According to PET-OMat-S (machine-learned potential), the (11-20) surface of LiCrSSe (space group R3m) (3.6 Å film) has a surface energy σ of 0.47 J/m^2. At the r²SCAN level, the half-Heusler YAuSn (110) surface (9.4 Å thick) shows a surface energy σ of 1.34 J/m^2. At the GGA-PBE level, the Sc₂GaN₃ (101̄0) surface (space group P3̄m1, No. 164) (5.5 Å thick) shows a surface energy σ of 1.80 J/m^2. According to DFT-LDA, the TiSb₂ (101) surface (space group I4/mcm, No. 140) (10.8 Å thick) (remark: doubtful: it includes the strain energy of another functional's geometry) has a surface energy σ of 1.18 J/m^2. According to EAM (force field), the AuCu₂ (112̄0) surface (space group P3̄m1, No. 164) (7.0 Å thick) has a surface energy σ of 1.61 J/m^2. According to r²SCAN, the (010) surface of MgCuAl2 (space group Cmcm) (13.8 Å film) (remark: doubtful: it includes the strain energy of another functional's geometry) has a surface energy σ of 1.17 J/m^2. At the MEAM (force field) level, the CuPt (110) surface (space group P4/mmm, No. 123) (7.8 Å thick) shows a surface energy σ of 2.01 J/m^2. According to PET-MAD-S 1.6 (machine-learned potential), the (010) surface of ZrTaN2 (space group C2/m) (7.6 Å film) has a surface energy σ of 2.56 J/m^2.